Calculated properties

| compound | space group | method | remark | DFT-RPBE adsorption energy of atomic oxygen minus that of CO [eV] |
|---|---|---|---|---|
| BiLaS | P4/nmm | RPBE | −0.08 eV on another face | 0.41 |